Calculated properties

r²SCAN run on MgCu2Ga3 (space group Immm), (015) surface finished: workfunction = 4.0 eV
r²SCAN run on (02-21) Al3AuHf2 surface (space group R-3m, No. 166) finished: workfunction = 4.1 eV